Simulation summary

| compound | symmetry | system | functional | remark | result |
|---|---|---|---|---|---|
| Cu3 La6 Ni1 | Amm2 | +0.5% uniaxial strain parallel to [010] | HSE12s+SOC | - | mean atomic volume 28 Å^3/atom |
| SrNiTeO6 | P312 | - | r2SCAN+rVV10 | - | orientationally averaged effective hole mass (harmonic average) 3.149 m_e |
| Au3 Mg1 Mn1 Sn1 | R3m | - | HSE | not the ground state; doubtful: the cell and its end members may not have kept one structure | MgMn4Sn–MgAu4Sn mixing energy (F-43m endmembers as reference) -489.8 meV per atom |
| Pt2 V1 W1 | C2/m | - | HISS | - | mean atomic volume 14 Å^3/atom |
| Hg2 Pb3 S6 Zn1 | P3m1 | - | HSE | without LO-TO splitting | top zone-centre optical mode 301 cm-1 |
| I1 O6 Pt1 Rb1 | P312 | - | r2SCAN+D3(BJ)-ATM | - | formation energy per atom -0.8 eV/atom |
| Al3 Cu1 Li1 Ni1 Y3 | P-6 | - | PET-OMat-S (machine-learned potential) | - | mean atomic volume 20 Å^3/atom |
| Cl3 F1 N4 Th4 | Cm | - | r2SCAN+SOC | doubtful | m_e* 1.11 m_e |
| wurtzite AlP | P6_3mc | (0001) biaxial strain, ε = -0.8% | GFN1-xTB (tight binding) | - | E(ε) − E(0) 1.348 meV per atom; avg. in-plane stress (+ = tension) -1.286 GPa |
| GaPO2S2 | P1 | - | SevenNet-0 (machine-learned potential) | - | formation energy per atom -1.2 eV/atom |
| Ir1 Rh1 Ta1 Zn1 | I-4m2 | +0.75% uniaxial strain parallel to [001] | HSE | without LO-TO splitting | top zone-centre optical mode 209 cm-1 |
| Cu1 In2 Pd1 | Fm-3m | - | HSE12s | - | electronic DOS in a window of about ±0.2 eV centered on the Fermi energy 0.174 states/eV per atom; mean carrier speed at the Fermi energy 15.77 10⁵ m/s |
| F6 Ga1 Ge1 Tl1 | P3 | fixed TlSnGaF6 cell | TASK | - | calculated bandgap energy 6.4 eV |
| chalcopyrite CuBSe2 | I-42d | -4.5% biaxial strain in the (100) plane | r²SCAN | - | mean atomic volume 16 Å^3/atom |
| Ba1 F6 Pd1 | Fm-3m | - | HSE | - | calculated bandgap energy 4.6 eV |
| MoPdGeSi | Pmn21 | - | r2SCAN+D3(BJ)-ATM | - | mean atomic volume 15 Å^3/atom |